Computed values

- BiSb₃Se₂Te₄, free-standing 2D crystal: HSE06 computed band gap 1.05 eV
- orthorhombic TaNbP₂ (Imm2, orthorhombic), Imm2 order with 50% unlike pairs: LDA computed band gap 0.00 eV
- trigonal HfWN₂ (P3m1, trigonal): HSE03 computed band gap 0.00 eV
- BNbC2 (P3m1): PBE computed band gap 0.00 eV
- tetragonal ZnSn₅O₆ (P4mm, tetragonal): AM05 computed band gap 0.48 eV
- Ge3SSeTe (Cm): PBE computed band gap 0.00 eV
- trigonal La₃ScO₆ (P3m1, trigonal): revPBE computed band gap 3.49 eV
- ZrSnSSe₃, free-standing 2D crystal, +3.6% uniaxial strain along a shortest lattice vector, other dimensions held: rSCAN computed band gap 0.00 eV
- tetragonal Ni₆CuAl (P4/mmm, tetragonal), +5.4% shear strain between [001] and [110]: PBEsol computed band gap 0.00 eV
- monoclinic GaAl₃P₃As (Cm, monoclinic), -1% biaxial strain in the (001) plane: PBEsol+D3(BJ) computed band gap 1.22 eV
- monoclinic InGaAlN₃ (Cc, monoclinic), -0.8% uniaxial strain along [010]: PBE0 computed band gap 3.42 eV
- monoclinic InAlN₂ (Cm, monoclinic), +1.6% biaxial strain in the (001) plane, other dimensions held: HSE06@PBE computed band gap 2.11 eV; vs measured: Al0.5In0.5N (alloy, wurtzite, P63mc): optical gap 2.56 eV (film, sputtered on sapphire, degenerate n-type 10^20-10^21 cm-3, Burstein-Moss shifted)